First-principles data

Compound & Case & Method & Remark & Result \\
\hline
gaseous GeCl3F & - & ωB97X-D3(BJ) & - & μ 0.91 D \\
gaseous Ir(C2H4)(NH2)2Cp & - & ωB97X-D3(BJ) & - & μ 3.70 D \\
gaseous Ti(C18H15As)2Cl4 (C18H15As has SMILES c1ccc([As](c2ccccc2)c2ccccc2)cc1) & from the crystal with space group P-1, 1 formula unit per primitive cell, an ordered model of a disordered crystal & rev-vdW-DF2 & - & μ 0.41 D; lowest harmonic vibrational wavenumber 6 1/cm; ⟨Ti–Cl⟩ 2.290 Å; ⟨Ti–As⟩ 2.744 Å \\
gaseous IrOCl(CO)3 & - & ωB97X-D3(BJ) & a species has a lower, rearranged form & μ 6.50 D \\
gaseous Al(CH3CH(CH3)O)(CH3)(PH2) & - & ωB97X-D3(BJ) & - & μ 0.73 D \\
gaseous Lu(C13H32N3Si2)(hmds)2 (C13H32N3Si2 has SMILES CC(C)N=C([N-]C(C)C)N([Si](C)(C)C)[Si](C)(C)C) & from the crystal with space group P21/c, 4 formula units per primitive cell, hypothetical packing copied from the Ce analogue & rev-vdW-DF2 & - & μ 4.20 D; ⟨Lu–N⟩ 2.220 Å \\
gaseous CrCp(CO)2(NO) & name: dicarbonyl(cyclopentadienyl)(nitrosyl)chromium & ωB97M-V without VV10//ωB97X-D3(BJ) & - & dipole moment μ 2.93 D \\
gaseous Al(CH3CH2O)Cl2 & - & ωB97X-D3(BJ) & - & μ 1.98 D \\
gaseous PH2SiHI2 & - & ωB97X-D3(BJ) & - & μ 1.47 D \\
gaseous Rh(CH3)2Cl & - & ωB97X-D3(BJ) & - & μ 3.71 D \\
gaseous Ni(tmeda)(OOH)Cl & tmeda: tetramethylethylenediamine & ωB97X-D3(BJ) & - & μ 6.12 D \\
gaseous SiH2ClOH & - & ωB97X-D3(BJ) & - & μ 1.43 D \\
gaseous WH(SiH2Cl)Cp2 & - & ωB97X-D3(BJ) & - & μ 4.89 D \\
gaseous Co(Me-amd)Cl & Me-amd: N,N'-dimethylacetamidinate & ωB97X-D3(BJ) & - & μ 6.40 D \\
gaseous Nb(CH3CH(CH3)O)I4 & - & ωB97X-D3(BJ) & - & μ 4.73 D \\
gaseous triplet IrH(NH2)2(PF3)3 & - & ωB97X-D3(BJ) & a species has a lower, rearranged form; a species is a high-lying triplet, not what would really form & μ 1.56 D \\
gaseous Ru(cyclo[C(CHCH3)CHCHCHCH])(cyclo[CHCHCHCHN]) & - & ωB97X-D3(BJ) & - & μ 1.70 D \\
gaseous Al(CH3C(O)O)(C2H5)2 & - & ωB97X-D3(BJ) & - & μ 2.07 D \\
gaseous Zr(NMe2)3(O2CH) & name: tris(dimethylamido)(formato)zirconium & ωB97M-V without VV10//ωB97X-D3(BJ) & - & dipole moment μ 0.63 D \\
gaseous CrO2(NMe2)2 & name: bis(dimethylamido)dioxochromium & ωB97M-V without VV10//ωB97X-D3(BJ) & - & dipole moment μ 4.40 D \\
gaseous IrCl(PF3)4 & - & ωB97X-D3(BJ) & - & μ 3.21 D \\
gaseous GeCl2(CH3)2 & - & ωB97X-D3(BJ) & - & μ 3.23 D \\
gaseous Bi(C9H18NSe2)3 (C9H18NSe2 has SMILES CCCCN(CCCC)C(=[Se])[Se-]) & from the crystal with space group P-1, 4 formula units per primitive cell, an ordered model of a disordered crystal & rev-vdW-DF2 & - & μ 3.13 D; ⟨Bi–Se⟩ 2.940 Å \\
gaseous MoH(SiH3)(CO)3 & - & ωB97X-D3(BJ) & a species has a lower, rearranged form & μ 2.01 D \\